Simulation summary

1. ilmenite-type calcium metastannate, Ru-on-Sn substitution, 1/8 substitution: r2SCAN (remark: doubtful) largest spin moment on one atom 1.337 μB
2. Ca3ZnCd3 intermetallic (Imm2, #44): PBEsol bulk modulus 35 GPa
3. BaSr2Ag6 intermetallic (P6/mmm, #191): HSE06 density of states within about 0.2 eV of the Fermi level 0.327 states/eV per atom
4. EuSeO3Cl (Pnma, #62), neutral vacancy on the O sublattice (2-fold site), pure-element reservoirs, 24-atom supercell: r2SCAN formation energy 1.67 eV
5. calcium iron oxide CaFe3O4 (Pm-3m, #221): EV93 density of states within about 0.4 eV of the Fermi level 0.744 states/eV per atom, spin polarisation near the Fermi level -99.14 %, largest spin moment on one atom 3.631 μB
6. VIr8Ni2 intermetallic (C2/m, #12), (100) surface plane, film thickness 19.5 Å: PBEsol density of states within about 0.2 eV of the Fermi level 1.032 states/eV per atom
7. RbMgBi intermetallic (P4/nmm, #129), neutral vacancy on the Mg sublattice, pure-element reservoirs, 24-atom supercell: BLYP (remark: doubtful: it includes the strain energy of another functional's geometry) formation energy 1.72 eV
8. Mg2NiCu (Fm-3m), (110) surface, 4.3 Å film: HSE06 density of states within about 0.2 eV of the Fermi level 0.336 states/eV per atom
9. Fe2PtPdNi2 intermetallic (P4/mmm, #123), (101) surface plane, film thickness 5.1 Å: HSE12s (remark: doubtful: the run may have ended in a false, metastable or unconverged electronic or spin state) net magnetic moment 1.62 μB/atom
10. NbMo5Pt2 intermetallic (P-4m2, #115), neutral vacancy on the Pt sublattice, cell size N_atoms = 32: OFR2 density of states within about 0.4 eV of the Fermi level 1.029 states/eV per atom
11. AlZnPS, (11-20) thin film, film thickness ~13 Å, plane indexed on the ordered lattice, Sb replacing the outermost P atoms: TASK electron affinity 3.45 eV
12. TiSi2-type Al2Ru(001), film thickness 11.0 Å: optB86b-vdW (remark: doubtful: it includes the strain energy of another functional's geometry) surface energy 2.16 J/m2
13. CuPbAsS3 (Pmn21), neutral As vacancy (site 2 of 2), 24-atom cell, from the pure elements: PBEsol (remark: doubtful) formation energy 2.46 eV
14. ordered Hf0.5Ti1.5Cu (P4mm, #99): vdW-DF3-opt1 density of states within about 0.2 eV of the Fermi level 0.633 states/eV per atom
15. KVS2O8 (C2/m), neutral H interstitial, 36-atom cell: mBEEF net spin moment of the cell 7 μB, largest spin moment on one atom 2.251 μB
16. dicalcium cuprate (Ca2CuO3) (Immm, #71), (100) surface plane, film thickness 8.1 Å: LDA (remark: doubtful: it includes the strain energy of another functional's geometry) surface energy 1.76 J/m2
17. Sn6AsP2Se6 (C2/m): r²SCAN+D3(BJ) formation energy -0.29 eV/atom
18. Mg2Ni4C (I41/amd), (001) surface, 16.8 Å film: BEEF-vdW (remark: doubtful: it includes the strain energy of another functional's geometry) surface energy 1.35 J/m2
19. SnCa2GeSe4 (P2/m, #10), neutral vacancy on the Sn sublattice, cell size N_atoms = 32: PBEsol0 calculated widest gap near the Fermi level 1.501 eV, calculated gap between filled and empty levels 1.074 eV
20. magnesium nickel phosphide MgNiP (P4/nmm, #129), (100) surface plane, film thickness 5.6 Å: PBEsol surface energy 1.25 J/m2
21. rubidium copper iodide RbCu2I3 (Pnma, #62), (100) surface plane, film thickness 13.9 Å: PBEsol electron affinity 2.22 eV
22. Co4Ni intermetallic, (110) thin film, approx. thickness: 8 Å, orientation: {210} (parent cubic basis), substitution: Ru for outermost Co: r2SCAN calculated band gap 0.00 eV
23. Mg6BiSbN (F-43m): HSE06 formation energy -0.39 eV/atom
24. V5GaAl2 intermetallic (I4/mmm, #139), (100) surface plane, film thickness 9.1 Å: HSE06 density of states within about 0.2 eV of the Fermi level 0.506 states/eV per atom